Relaxed structures from a DFT study of interstitial O near the interface of Si2N2O on Si(001)

They can include metastable forms and reference structures, such as a clean host or a free molecule. Learned potentials proposed many of the starting structures, and made any amorphous part.

A periodic cell (H8N50O26Si161), relaxed in HSE06:
245
Lattice="11.5491 0 0 0 11.5491 0 -0.0578 0.2343 28.0609" pbc="T T T"
O 7.32 7.438 0.101
N 11.313 0.211 0.181
N 3.506 3.308 0.357
O 11.544 7.661 0.636
Si 9.481 3.93 0.721
Si 6.537 11.5 0.678
Si 1.371 0.331 0.895
Si 5.094 3.687 0.931
Si 5.877 7.636 0.871
Si 1.595 7.756 0.864
Si 9.685 0.128 0.995
Si 9.974 7.876 1.019
Si 2.09 4.005 1.139
Si 1.923 9.82 2.033
Si 5.809 1.81 2.127
Si 9.483 5.86 2.117
Si 5.954 9.658 2.108
Si 5.537 5.71 2.194
Si 9.52 2.089 2.252
Si 9.671 9.763 2.349
Si 1.664 2.082 2.412
Si 1.957 5.962 2.364
Si 3.895 9.769 3.396
Si 3.797 1.915 3.493
Si 7.563 5.796 3.498
Si 11.442 5.818 3.538
Si 7.618 2.001 3.604
Si 0.089 9.736 3.597
Si 7.722 9.662 3.643
Si 11.351 2.054 3.741
Si 3.813 5.916 3.73
Si 3.817 0.052 4.902
Si 3.821 3.868 4.89
Si 7.632 3.929 4.934
Si 7.65 7.709 4.934
Si 11.516 7.769 4.908
Si 3.851 7.902 4.926
Si 7.661 0.068 4.957
Si 11.501 0.075 4.996
Si 11.455 3.984 5.012
Si 1.904 0.078 6.297
Si 5.727 0.083 6.292
Si 9.572 0.052 6.335
Si 1.897 3.907 6.262
Si 5.715 3.928 6.285
Si 9.534 3.95 6.331
Si 1.904 7.791 6.272
Si 5.745 7.808 6.322
Si 9.588 7.754 6.296
Si 1.897 2.008 7.648
Si 5.735 2.016 7.649
Si 1.924 5.833 7.611
Si 9.576 2.006 7.662
Si 5.716 5.845 7.653
Si 9.574 5.847 7.692
Si 1.881 9.705 7.656
Si 5.745 9.732 7.679
Si 9.564 9.681 7.684
Si 3.814 2.034 9.008
Si 7.652 2.011 9.019
Si 11.515 2.007 9.001
Si -0.001 5.805 8.983
Si 3.803 5.822 9.023
Si 7.638 5.837 9.032
Si 3.809 9.722 9.026
Si 11.515 9.695 9.022
Si 7.648 9.726 9.058
Si -0.004 7.726 10.323
Si 3.811 7.761 10.336
Si 3.818 0.133 10.371
Si 7.654 0.123 10.411
Si 11.52 0.097 10.364
Si -0.015 3.905 10.401
Si 3.799 3.913 10.428
Si 7.654 3.906 10.417
Si 7.636 7.769 10.361
Si 9.606 7.731 11.636
Si 9.607 0.108 11.73
Si 1.899 0.167 11.727
Si 5.71 7.732 11.707
Si 1.906 7.762 11.698
Si 5.717 0.135 11.77
Si 1.88 3.904 11.824
Si 5.724 3.885 11.793
Si 9.604 3.897 11.767
Si 9.622 9.656 12.947
Si 1.899 9.745 12.955
Si 5.69 9.683 12.985
Si 5.739 5.822 13.112
Si 1.913 5.876 13.12
Si 9.57 5.863 13.06
Si 9.652 1.983 13.178
Si 1.88 1.998 13.265
Si 5.713 2.014 13.255
Si 7.665 9.548 14.202
Si 3.769 9.7 14.337
Si -0.004 9.827 14.279
Si 11.486 5.995 14.393
Si 7.729 1.943 14.524
Si 3.847 5.803 14.509
Si 7.67 5.784 14.464
Si 3.783 1.985 14.707
Si 11.51 2.04 14.693
Si 7.659 11.37 15.592
Si 3.774 7.806 15.718
Si 7.6 7.756 15.728
Si -0.023 8.001 15.667
Si -0.003 4.19 15.848
Si 7.816 3.896 15.894
Si 3.795 11.44 15.909
Si 11.437 11.492 15.941
Si 3.806 4.002 16.081
Si 9.556 8.229 16.909
Si 5.846 10.687 16.892
Si 1.852 7.865 17.08
Si 5.654 8.175 17.053
Si 5.9 3.66 17.223
Si 9.368 11.12 17.164
Si 9.729 4.431 17.31
Si 1.798 4.64 17.323
Si 1.828 11.102 17.259
O 9.296 1.002 18.006
N 1.687 6.301 18.021
N 1.905 9.444 17.977
N 9.11 9.594 18.047
N 6.095 2.188 18.256
H 10.047 3.358 18.272
O 5.331 7.251 18.411
O 1.499 3.495 18.481
Si 9.778 6.591 18.462
N 1.941 0.657 18.603
N 6.319 4.682 18.614
Si 6.165 0.492 18.723
N 8.272 7.165 19.089
Si 1.736 2.204 19.42
Si 5.51 5.965 19.406
Si 8.857 1.454 19.488
Si 6.652 3.255 19.499
Si 8.317 8.857 19.476
N 11.03 7.044 19.643
N 4.869 11.211 19.599
Si 3.326 0.339 19.702
Si 1.122 6.553 19.675
Si 1.668 9.45 19.682
N 7.504 0.478 19.875
H 7.911 6.684 19.905
O 6.834 9.394 19.927
N 3.379 2.045 19.96
N 8.252 3.012 19.963
N 4.116 5.119 19.974
O 0.096 9.648 20.04
N 2.121 7.902 20.327
O 10.13 1.167 20.446
Si 4.128 3.406 20.65
N 2.538 10.623 20.599
Si 10.861 8.395 20.727
Si 5.529 10.013 20.744
O 5.718 3.115 20.835
N 1.349 5.308 20.773
O 6.276 6.465 20.808
N 0.815 2.489 20.936
N 9.246 8.797 20.939
Si 3.009 5.465 21.217
N 4.75 8.586 21.421
Si 7.501 0.333 21.591
Si 10.853 2.064 21.591
Si 8.441 3.256 21.677
O 10.05 3.488 21.785
Si 1.35 3.9 21.787
Si 3.1 8.123 21.784
N 3.067 3.875 21.863
N 6.034 11.133 21.987
H 7.699 4.428 22.121
Si 5.927 7.438 22.089
O -0.023 8.181 22.197
Si 2.428 10.771 22.273
N 8.714 10.973 22.345
N 8.048 1.764 22.483
N 3.097 6.572 22.484
Si 8.7 9.288 22.482
N 7.19 8.456 22.736
O 3.619 11.707 22.742
O 1.085 11.419 22.838
N 2.592 9.244 22.957
Si 5.142 0.316 23.224
N 10.758 1.415 23.21
Si 9.144 0.714 23.406
N 5.165 2.026 23.381
H 6.036 2.534 23.41
N 0.816 4.271 23.436
N 5.416 6.361 23.441
H 6.817 8.761 23.634
Si 11.121 8.084 23.765
Si 0.809 1.07 23.893
O 7.976 6.038 23.881
N 9.749 9.134 23.921
N 2.186 2.12 23.965
Si 3.807 5.947 23.95
N 10.555 6.513 23.977
Si 3.864 2.589 24.295
N 3.5 4.299 24.428
Si 11.347 5.116 24.441
Si 6.548 5.958 24.607
Si 2.236 9.349 24.618
Si 1.892 3.68 24.674
Si 9.232 5.946 24.85
N 5.429 11.358 24.82
N 0.92 8.216 24.854
H 1.831 10.689 24.935
N 8.535 11.585 24.909
N 9.91 4.365 25.042
H 5.221 10.419 25.128
O 6.549 4.468 25.24
Si 9.188 10.039 25.279
O 0.545 0.668 25.447
N 3.267 6.782 25.352
O 3.539 9.29 25.658
O 6.445 7.102 25.765
N 0.732 5.534 25.876
Si 1.586 6.983 25.868
N 4.118 2.063 25.965
Si 5.421 0.978 26.07
N 6.864 1.959 26.149
O 8.022 9.193 26.055
N 9.801 1.743 26.345
N 1.623 3.23 26.338
O 8.923 6.696 26.256
O 10.374 10.478 26.312
Si 8.261 0.991 26.376
Si 9.779 3.439 26.462
Si 10.964 0.458 26.553
Si 6.88 3.623 26.606
Si 7.698 7.709 26.607
Si 3.658 7.944 26.571
Si 2.933 2.419 27.141
Si 0.807 4.423 27.263
N 8.377 3.884 27.364
N 2.149 7.665 27.357
O 5.445 11.675 27.468
O 5.8 4.223 27.607
N 10.79 4.015 27.715
O 4.777 8.085 27.691
O 2.389 1.006 27.788
H 9.397 8.453 27.762
N 8.134 0.299 28.011

A periodic cell (H8N50O26Si161, charge -1, net moment 1 μB), relaxed in HSE06:
245
Lattice="11.5491 0 0 0 11.5491 0 -0.0578 0.2343 28.0609" pbc="T T T"
N 11.335 0.254 0.169
O 7.262 7.118 0.184
Si 5.983 8.169 0.331
N 3.504 3.298 0.39
Si 9.493 3.92 0.726
Si 6.554 11.536 0.687
Si 1.387 0.314 0.899
Si 1.31 7.709 0.893
Si 9.707 0.113 0.966
Si 5.095 3.684 0.952
Si 10.437 7.775 0.996
Si 2.08 3.997 1.148
Si 1.873 9.764 2.016
Si 9.594 5.861 2.099
Si 5.943 9.682 2.102
Si 5.838 1.827 2.151
Si 9.75 9.674 2.225
Si 9.538 2.065 2.255
Si 5.562 5.627 2.274
Si 1.68 2.064 2.423
Si 1.903 5.955 2.373
Si 3.873 9.738 3.364
Si 3.813 1.908 3.499
Si 7.627 5.807 3.455
Si 7.781 9.61 3.547
Si 7.646 2 3.616
Si 11.453 5.75 3.602
Si 0.078 9.724 3.603
Si 3.794 5.908 3.717
Si 11.364 2.026 3.75
Si 3.815 3.861 4.891
Si 7.673 3.943 4.921
Si 7.671 7.701 4.906
Si 11.521 7.746 4.911
Si 3.851 7.888 4.916
Si 3.817 11.574 4.881
Si 7.695 11.57 4.904
Si 11.506 0.052 5.006
Si 11.47 3.93 5.061
Si 5.75 11.599 6.249
Si 1.916 0.057 6.295
Si 1.914 3.877 6.291
Si 5.736 3.931 6.256
Si 9.593 7.74 6.293
Si 1.91 7.778 6.272
Si 5.759 7.799 6.296
Si 9.572 11.58 6.332
Si 9.541 3.926 6.355
Si 5.753 1.999 7.607
Si 1.931 5.82 7.614
Si 5.729 5.839 7.638
Si 1.909 1.978 7.66
Si 9.575 1.979 7.67
Si 9.583 5.837 7.695
Si 1.889 9.688 7.658
Si 5.756 9.718 7.662
Si 9.57 9.664 7.684
Si 3.839 2.015 8.992
Si 7.648 1.997 9.014
Si 11.519 1.988 9.004
Si 0.006 5.798 8.987
Si 3.816 5.816 9.014
Si 7.644 5.83 9.03
Si 3.822 9.711 9.018
Si 11.521 9.684 9.023
Si 7.652 9.715 9.054
Si 0.001 7.718 10.326
Si 3.819 7.753 10.331
Si 3.831 0.121 10.365
Si 7.654 0.112 10.409
Si -0.011 3.893 10.398
Si 3.81 3.9 10.413
Si 7.656 3.896 10.412
Si 7.639 7.761 10.361
Si 11.524 11.633 10.369
Si 9.61 7.727 11.639
Si 9.608 0.102 11.731
Si 1.908 0.161 11.722
Si 5.714 7.727 11.707
Si 1.913 7.759 11.696
Si 5.721 0.127 11.771
Si 1.889 3.896 11.814
Si 5.727 3.88 11.789
Si 9.607 3.891 11.764
Si 1.904 9.742 12.954
Si 5.689 9.678 12.986
Si 9.624 9.653 12.952
Si 5.741 5.817 13.11
Si 1.918 5.871 13.114
Si 9.572 5.859 13.06
Si 9.654 1.979 13.179
Si 1.885 1.994 13.26
Si 5.714 2.009 13.252
Si 7.662 9.547 14.201
Si 3.769 9.701 14.34
Si 0.001 9.83 14.283
Si 11.492 5.996 14.391
Si 7.727 1.943 14.523
Si 3.848 5.805 14.507
Si 7.67 5.781 14.463
Si 3.785 1.983 14.706
Si 11.515 2.039 14.693
Si 7.653 11.371 15.589
Si 3.773 7.809 15.719
Si 7.593 7.757 15.723
Si -0.019 8.004 15.67
Si 0 4.192 15.849
Si 7.809 3.895 15.896
Si 3.792 11.44 15.914
Si 11.441 11.495 15.95
Si 3.805 4.004 16.076
Si 9.549 8.236 16.895
Si 5.845 10.691 16.898
Si 1.857 7.871 17.092
Si 5.651 8.177 17.056
Si 5.89 3.666 17.227
Si 9.36 11.129 17.16
Si 9.725 4.432 17.303
Si 1.804 4.643 17.325
Si 1.831 11.102 17.279
O 9.272 1.005 18.005
N 1.704 6.303 18.02
N 1.912 9.446 17.995
N 9.101 9.6 18.032
N 6.076 2.194 18.255
H 10.043 3.363 18.269
Si 9.773 6.596 18.442
O 5.324 7.254 18.41
O 1.509 3.487 18.469
N 1.94 0.65 18.626
N 6.302 4.687 18.616
Si 6.147 0.499 18.73
N 8.27 7.171 19.073
Si 1.734 2.206 19.43
Si 5.503 5.975 19.419
Si 8.839 1.46 19.49
Si 6.637 3.259 19.502
Si 8.31 8.864 19.468
N 11.036 7.046 19.601
N 4.859 11.208 19.605
Si 3.32 0.34 19.736
Si 1.131 6.555 19.676
Si 1.68 9.451 19.707
N 7.479 0.494 19.877
H 7.902 6.691 19.888
O 6.83 9.402 19.936
N 3.374 2.05 19.977
N 8.238 3.02 19.958
N 4.114 5.134 20
O 0.107 9.644 20.058
N 2.134 7.904 20.336
O 10.121 1.177 20.433
N 2.542 10.622 20.641
Si 4.119 3.417 20.671
Si 10.86 8.377 20.706
O 5.709 3.118 20.838
N 1.349 5.306 20.764
O 6.285 6.484 20.802
Si 5.521 10.016 20.766
N 0.802 2.496 20.924
N 9.254 8.813 20.909
Si 2.999 5.48 21.242
N 4.747 8.588 21.439
Si 7.469 0.358 21.598
Si 10.84 2.074 21.583
Si 8.424 3.269 21.679
O 10.034 3.498 21.769
Si 1.338 3.901 21.791
Si 3.094 8.135 21.82
N 3.056 3.887 21.876
N 6.007 11.151 22.002
H 7.685 4.447 22.106
Si 5.932 7.439 22.105
O -0.018 8.048 22.145
Si 2.43 10.773 22.325
N 8.693 10.997 22.311
N 8.032 1.78 22.489
N 3.055 6.586 22.512
Si 8.712 9.315 22.451
N 7.215 8.453 22.732
O 3.608 11.723 22.791
O 1.089 11.446 22.859
N 2.602 9.248 23.017
N 10.749 1.425 23.197
Si 5.134 0.327 23.267
Si 9.14 0.713 23.396
N 5.135 2.045 23.395
N 0.757 4.276 23.401
N 5.388 6.347 23.418
H 6.011 2.539 23.488
Si 11.103 8.05 23.714
H 6.909 8.667 23.681
O 7.942 6.012 23.849
N 9.847 9.216 23.794
Si 0.817 1.128 23.882
N 2.158 2.205 23.94
Si 3.785 5.983 23.983
N 10.47 6.528 24.037
Si 3.82 2.632 24.294
N 3.467 4.344 24.445
Si 11.236 5.084 24.386
Si 6.527 5.973 24.607
Si 1.841 3.773 24.714
Si 2.19 9.327 24.686
N 0.873 8.176 24.815
Si 9.132 5.968 24.922
N 5.447 11.372 24.855
N 8.574 11.548 24.904
N 9.827 4.359 25.041
H 1.735 10.661 24.952
Si 9.36 10.038 25.233
H 5.504 10.419 25.194
O 6.525 4.489 25.268
N 3.195 6.797 25.39
O 0.613 0.788 25.451
O 6.355 7.182 25.656
N 0.756 5.404 25.766
Si 1.492 6.929 25.819
O 3.377 9.276 25.86
N 4.113 2.087 25.95
Si 5.428 1.019 26.078
N 6.894 1.968 26.112
O 8.509 9 26.055
O 10.556 10.534 26.22
N 9.811 1.748 26.323
O 8.674 6.601 26.307
Si 8.277 0.976 26.352
N 1.645 3.201 26.366
Si 11.023 0.523 26.533
Si 9.752 3.439 26.462
Si 6.886 3.627 26.613
Si 7.501 7.861 26.646
Si 3.479 7.879 26.71
O 6.381 9.201 27.068
Si 2.952 2.407 27.157
Si 0.808 4.386 27.257
N 8.372 3.845 27.406
N 1.877 7.573 27.37
O 5.407 0.283 27.534
O 5.786 4.167 27.619
H 9.976 8.076 27.644
N 10.785 4.019 27.698
O 2.422 0.988 27.812
N 8.15 0.314 28.002
O 4.459 7.757 27.975

A periodic cell (H8N50O26Si161, charge -2), relaxed in HSE06:
245
Lattice="11.5491 0 0 0 11.5491 0 -0.0578 0.2343 28.0609" pbc="T T T"
N 11.342 0.219 0.156
O 7.307 7.142 0.188
N 3.488 3.262 0.415
Si 9.505 3.878 0.751
Si 9.68 0.026 0.882
Si 1.387 0.309 0.903
Si 5.869 7.463 0.93
Si 1.333 7.711 0.912
Si 10.45 7.737 1.025
Si 5.077 3.441 1.12
Si 2.08 3.98 1.167
Si 5.958 9.595 2.042
Si 1.876 9.771 2.034
Si 9.59 5.824 2.125
Si 9.404 1.979 2.212
Si 5.55 5.561 2.248
Si 9.734 9.643 2.234
Si 5.549 1.503 2.273
Si 1.619 2.063 2.446
Si 1.911 5.944 2.39
Si 3.899 9.782 3.341
Si 7.605 5.762 3.486
Si 7.751 9.608 3.547
Si 7.47 1.949 3.559
Si 3.699 1.994 3.627
Si 11.452 5.741 3.615
Si 0.066 9.724 3.606
Si 11.257 1.999 3.711
Si 3.803 5.91 3.736
Si 3.765 0.045 4.9
Si 7.639 3.876 4.904
Si 7.654 7.691 4.9
Si 11.505 7.744 4.917
Si 3.841 7.917 4.899
Si 7.667 11.57 4.897
Si 11.472 0.053 5.009
Si 3.733 3.916 4.979
Si 11.422 3.9 5.048
Si 5.72 11.595 6.243
Si 1.838 3.896 6.334
Si 5.708 3.925 6.263
Si 9.498 3.913 6.348
Si 9.57 7.737 6.294
Si 1.898 7.783 6.269
Si 5.74 7.798 6.292
Si 1.877 11.591 6.313
Si 9.538 11.572 6.332
Si 5.731 1.992 7.609
Si 1.878 5.838 7.636
Si 5.709 5.837 7.636
Si 1.88 1.974 7.669
Si 9.556 1.973 7.671
Si 9.555 5.829 7.69
Si 1.853 9.68 7.672
Si 5.732 9.717 7.66
Si 9.547 9.66 7.687
Si 3.819 2.011 8.993
Si 7.629 1.995 9.014
Si 11.495 1.986 9.012
Si 3.79 5.812 9.007
Si 7.62 5.833 9.03
Si 11.514 5.811 9.005
Si 3.799 9.708 9.017
Si 11.491 9.678 9.036
Si 7.628 9.715 9.054
Si 3.8 7.749 10.328
Si 11.519 7.722 10.346
Si 3.814 0.119 10.365
Si 7.639 0.112 10.41
Si 3.793 3.9 10.41
Si 7.64 3.897 10.41
Si 11.518 3.896 10.402
Si 7.622 7.763 10.363
Si 11.505 11.632 10.376
Si 9.591 0.103 11.736
Si 1.894 0.161 11.723
Si 5.696 7.727 11.705
Si 9.585 7.733 11.652
Si 1.898 7.758 11.695
Si 5.706 0.127 11.77
Si 1.875 3.898 11.813
Si 5.711 3.882 11.786
Si 9.59 3.894 11.767
Si 1.897 9.742 12.954
Si 5.678 9.679 12.984
Si 9.611 9.658 12.96
Si 5.731 5.819 13.108
Si 1.91 5.873 13.113
Si 9.559 5.861 13.064
Si 5.704 2.012 13.248
Si 9.643 1.983 13.181
Si 1.876 1.996 13.258
Si 7.65 9.55 14.203
Si 3.762 9.704 14.341
Si -0.004 9.831 14.282
Si 11.485 5.997 14.389
Si 7.717 1.949 14.522
Si 3.841 5.811 14.505
Si 7.659 5.787 14.465
Si 3.778 1.988 14.704
Si 11.509 2.041 14.69
Si 7.648 11.376 15.585
Si 3.777 7.814 15.722
Si 7.59 7.762 15.727
Si -0.016 8.004 15.668
Si 0.004 4.194 15.845
Si 7.807 3.902 15.894
Si 3.788 11.445 15.911
Si 11.444 11.497 15.946
Si 3.806 4.01 16.071
Si 9.553 8.238 16.889
Si 5.841 10.702 16.893
Si 1.861 7.876 17.089
Si 5.653 8.186 17.065
Si 9.363 11.133 17.149
Si 5.891 3.686 17.225
Si 9.73 4.435 17.296
Si 1.812 4.649 17.319
Si 1.833 11.111 17.281
O 9.284 1.021 17.979
N 1.719 6.306 18.016
N 1.913 9.452 17.993
N 9.111 9.603 18.025
N 6.079 2.212 18.248
H 10.055 3.369 18.264
Si 9.785 6.595 18.434
O 5.336 7.273 18.428
O 1.521 3.498 18.468
N 1.953 0.664 18.623
N 6.31 4.706 18.615
Si 6.154 0.515 18.716
N 8.28 7.168 19.069
Si 1.754 2.221 19.43
Si 5.516 5.99 19.434
Si 8.856 1.485 19.463
Si 6.648 3.275 19.494
Si 8.329 8.863 19.461
N 11.056 7.04 19.587
N 4.873 11.217 19.596
Si 3.334 0.348 19.732
Si 1.154 6.555 19.674
Si 1.695 9.45 19.707
N 7.498 0.513 19.846
N 8.252 3.041 19.942
H 7.922 6.693 19.892
O 6.856 9.414 19.933
N 3.393 2.06 19.973
N 4.127 5.142 19.999
O 0.125 9.632 20.074
N 2.163 7.905 20.331
O 10.149 1.209 20.395
N 2.554 10.627 20.629
Si 4.135 3.426 20.676
Si 10.88 8.355 20.706
O 5.727 3.13 20.834
N 1.367 5.318 20.774
O 6.289 6.489 20.828
Si 5.544 10.027 20.758
N 0.83 2.514 20.923
N 9.275 8.794 20.896
Si 3.019 5.489 21.246
N 4.778 8.605 21.446
Si 7.5 0.367 21.563
Si 10.863 2.094 21.56
Si 8.446 3.283 21.665
O 10.056 3.517 21.747
Si 1.357 3.915 21.809
Si 3.125 8.145 21.818
N 3.075 3.899 21.879
N 6.038 11.175 21.974
H 7.71 4.456 22.112
Si 5.957 7.453 22.139
O 0.003 7.994 22.137
N 8.734 11.003 22.247
Si 2.453 10.785 22.313
Si 8.746 9.323 22.431
N 8.066 1.783 22.456
N 3.1 6.596 22.511
O 3.636 0.201 22.734
N 7.256 8.458 22.743
O 1.12 11.458 22.859
N 2.623 9.262 23.008
Si 5.157 0.368 23.222
N 10.781 1.437 23.165
Si 9.183 0.709 23.343
N 5.15 2.083 23.376
N 0.77 4.301 23.418
H 6.029 2.569 23.479
N 5.415 6.403 23.488
Si 11.128 8.043 23.71
H 6.996 8.629 23.714
N 9.903 9.239 23.743
Si 0.847 1.149 23.871
N 2.186 2.227 23.927
O 7.921 5.998 23.933
Si 3.811 5.996 23.999
N 10.463 6.546 24.074
Si 3.846 2.646 24.311
N 3.488 4.356 24.448
Si 11.246 5.107 24.416
Si 1.863 3.785 24.721
Si 6.527 6.076 24.732
Si 2.212 9.332 24.682
N 0.905 8.171 24.808
N 5.48 11.403 24.794
N 8.63 11.542 24.834
Si 9.133 5.983 24.984
H 1.746 10.663 24.954
N 9.844 4.375 25.066
H 5.483 10.442 25.105
Si 9.433 10.046 25.194
O 0.653 0.835 25.441
N 3.216 6.803 25.4
O 6.432 4.635 25.48
O 6.376 7.385 25.68
N 0.765 5.427 25.795
Si 1.522 6.942 25.845
O 3.421 9.286 25.832
N 6.952 1.986 26.046
N 4.142 2.078 25.961
O 8.643 8.96 26.014
Si 5.483 1.028 26.05
O 10.657 10.541 26.132
Si 8.329 0.966 26.264
N 9.847 1.751 26.299
N 1.673 3.215 26.366
O 8.64 6.606 26.358
Si 11.065 0.529 26.519
Si 9.775 3.438 26.475
Si 6.896 3.609 26.684
Si 3.53 7.899 26.704
Si 7.531 7.978 26.718
O 6.629 9.433 27.115
Si 2.966 2.397 27.173
Si 0.825 4.384 27.276
N 8.402 3.846 27.411
N 1.926 7.61 27.383
O 5.535 11.746 27.441
N 10.808 3.989 27.721
H 9.996 8.049 27.67
O 2.412 0.972 27.797
O 5.845 3.902 27.818
N 8.26 11.611 27.777
O 4.586 7.775 27.874
Si 6.695 10.753 28.038

A periodic cell (H8N50O26Si161, charge +1, net moment 1 μB), relaxed in HSE06:
245
Lattice="11.5491 0 0 0 11.5491 0 -0.0578 0.2343 28.0609" pbc="T T T"
O 7.322 7.44 0.101
N 11.312 0.212 0.184
N 3.503 3.308 0.361
Si 9.479 3.931 0.716
O 11.544 7.668 0.652
Si 6.538 11.5 0.675
Si 1.369 0.332 0.892
Si 5.091 3.685 0.932
Si 5.879 7.636 0.868
Si 1.597 7.755 0.861
Si 9.685 0.128 0.991
Si 9.973 7.881 1.019
Si 2.087 4.008 1.134
Si 1.924 9.82 2.04
Si 5.808 1.809 2.133
Si 9.484 5.861 2.121
Si 5.953 9.658 2.11
Si 5.54 5.71 2.197
Si 9.519 2.093 2.256
Si 1.668 2.086 2.417
Si 1.956 5.96 2.369
Si 9.671 9.766 2.356
Si 3.897 9.769 3.397
Si 3.798 1.912 3.497
Si 7.563 5.797 3.5
Si 11.441 5.821 3.539
Si 7.618 2 3.606
Si 0.09 9.738 3.599
Si 7.72 9.665 3.644
Si 11.352 2.052 3.741
Si 3.814 5.916 3.731
Si 3.818 0.051 4.909
Si 3.82 3.868 4.896
Si 7.632 3.931 4.939
Si 7.651 7.71 4.937
Si 11.516 7.77 4.914
Si 3.851 7.902 4.93
Si 7.661 0.069 4.963
Si 11.502 0.076 5.003
Si 11.457 3.987 5.017
Si 1.906 0.077 6.301
Si 5.728 0.084 6.297
Si 9.572 0.053 6.339
Si 1.898 3.906 6.267
Si 5.715 3.928 6.288
Si 9.533 3.948 6.332
Si 1.904 7.792 6.273
Si 5.745 7.81 6.323
Si 9.587 7.756 6.297
Si 1.924 5.836 7.615
Si 1.897 2.006 7.653
Si 5.734 2.016 7.654
Si 9.577 2.006 7.666
Si 5.717 5.847 7.655
Si 9.576 5.849 7.692
Si 1.882 9.704 7.659
Si 5.746 9.732 7.682
Si 9.565 9.682 7.687
Si 3.816 2.034 9.011
Si 7.653 2.012 9.021
Si 11.516 2.007 9.003
Si -0.002 5.804 8.984
Si 3.804 5.821 9.023
Si 7.639 5.835 9.031
Si 3.811 9.723 9.026
Si 11.516 9.695 9.023
Si 7.649 9.727 9.059
Si -0.004 7.727 10.321
Si 3.812 7.763 10.334
Si 3.818 0.13 10.371
Si 7.655 0.122 10.411
Si 11.521 0.097 10.364
Si -0.015 3.905 10.401
Si 3.799 3.913 10.428
Si 7.655 3.908 10.418
Si 7.639 7.77 10.359
Si 9.608 7.728 11.636
Si 9.608 0.108 11.73
Si 1.899 0.169 11.726
Si 5.713 7.729 11.706
Si 1.906 7.761 11.695
Si 5.718 0.135 11.77
Si 1.88 3.904 11.822
Si 5.724 3.885 11.792
Si 9.606 3.896 11.766
Si 1.899 9.745 12.948
Si 9.622 9.656 12.943
Si 5.692 9.682 12.983
Si 5.741 5.821 13.11
Si 1.914 5.875 13.116
Si 9.569 5.862 13.058
Si 9.652 1.985 13.176
Si 1.88 1.999 13.261
Si 5.713 2.012 13.253
Si 7.668 9.544 14.203
Si 3.766 9.698 14.335
Si -0.002 9.829 14.278
Si 11.488 5.995 14.391
Si 7.729 1.943 14.524
Si 3.845 5.803 14.507
Si 7.671 5.78 14.464
Si 3.782 1.986 14.706
Si 11.51 2.042 14.692
Si 7.655 11.37 15.588
Si 3.773 7.806 15.714
Si 7.598 7.752 15.728
Si -0.027 8.001 15.662
Si -0.005 4.191 15.846
Si 7.816 3.894 15.893
Si 3.795 11.439 15.904
Si 11.435 11.496 15.935
Si 3.806 4.002 16.078
Si 9.556 8.228 16.909
Si 5.845 10.687 16.893
Si 1.85 7.865 17.082
Si 5.65 8.173 17.054
Si 5.898 3.658 17.225
Si 9.366 11.12 17.166
Si 9.728 4.431 17.311
Si 1.797 4.643 17.326
Si 1.825 11.101 17.261
O 9.293 1.001 18.003
N 1.685 6.303 18.018
N 1.9 9.443 17.973
N 9.108 9.593 18.042
N 6.095 2.187 18.253
H 10.053 3.355 18.267
O 5.328 7.248 18.407
O 1.5 3.494 18.476
Si 9.778 6.59 18.465
N 1.941 0.656 18.599
N 6.318 4.681 18.611
Si 6.165 0.493 18.725
N 8.27 7.165 19.083
Si 1.735 2.204 19.42
Si 5.508 5.964 19.407
Si 8.857 1.454 19.487
Si 6.653 3.254 19.499
Si 8.315 8.855 19.476
N 11.029 7.043 19.642
N 4.868 11.209 19.595
Si 3.326 0.338 19.701
Si 1.122 6.553 19.678
Si 1.665 9.45 19.683
N 7.504 0.477 19.872
H 7.904 6.684 19.898
O 6.832 9.394 19.92
N 3.379 2.044 19.955
N 8.254 3.013 19.959
N 4.114 5.117 19.972
O 0.093 9.646 20.034
N 2.12 7.902 20.324
O 10.132 1.165 20.442
Si 4.127 3.404 20.649
N 2.536 10.623 20.597
Si 10.86 8.396 20.727
Si 5.528 10.011 20.743
O 5.717 3.113 20.832
N 1.349 5.306 20.771
O 6.277 6.464 20.805
N 0.814 2.488 20.933
N 9.244 8.796 20.937
Si 3.009 5.463 21.217
N 4.75 8.583 21.418
Si 7.501 0.332 21.59
Si 10.853 2.062 21.589
Si 8.442 3.257 21.675
O 10.052 3.487 21.782
Si 1.349 3.899 21.786
Si 3.1 8.123 21.783
N 3.067 3.873 21.862
N 6.033 11.132 21.984
H 7.699 4.428 22.118
Si 5.926 7.437 22.088
O -0.023 8.183 22.195
Si 2.428 10.771 22.271
N 8.714 10.972 22.343
N 8.049 1.763 22.479
N 3.095 6.571 22.483
Si 8.698 9.288 22.482
N 7.188 8.456 22.734
O 3.62 11.71 22.735
O 1.084 11.416 22.838
N 2.594 9.244 22.956
Si 5.142 0.316 23.222
N 10.759 1.414 23.209
Si 9.145 0.714 23.402
N 5.167 2.025 23.382
H 6.038 2.534 23.408
N 0.816 4.271 23.435
N 5.415 6.359 23.439
H 6.807 8.776 23.624
Si 11.121 8.085 23.764
Si 0.81 1.068 23.891
Si 3.806 5.946 23.948
O 7.975 6.037 23.881
N 9.748 9.134 23.921
N 2.187 2.118 23.964
N 10.554 6.514 23.976
Si 3.865 2.589 24.293
N 3.499 4.298 24.427
Si 11.346 5.117 24.439
Si 6.546 5.958 24.606
Si 2.238 9.351 24.616
Si 1.892 3.678 24.669
Si 9.231 5.948 24.849
N 5.427 11.357 24.819
N 0.921 8.218 24.853
H 1.837 10.692 24.934
N 8.537 11.586 24.909
N 9.909 4.366 25.043
H 5.215 10.418 25.126
O 6.545 4.47 25.244
Si 9.188 10.038 25.279
O 0.545 0.668 25.447
N 3.265 6.78 25.353
O 3.539 9.289 25.66
O 6.44 7.103 25.764
N 0.728 5.538 25.878
Si 1.584 6.984 25.864
N 4.118 2.064 25.965
Si 5.421 0.977 26.067
O 8.021 9.195 26.059
N 6.864 1.958 26.151
N 1.622 3.232 26.337
O 8.921 6.698 26.257
O 10.371 10.478 26.317
Si 8.261 0.992 26.371
N 9.801 1.744 26.35
Si 10.963 0.458 26.549
Si 9.779 3.439 26.461
Si 6.879 3.622 26.605
Si 7.694 7.71 26.602
Si 3.659 7.942 26.569
Si 2.932 2.421 27.137
Si 0.805 4.425 27.258
N 8.377 3.884 27.364
N 2.147 7.665 27.357
O 5.445 11.677 27.469
O 5.802 4.219 27.613
N 10.79 4.013 27.717
O 4.774 8.081 27.695
O 2.388 1.011 27.793
H 9.402 8.458 27.762
N 8.135 0.301 28.015
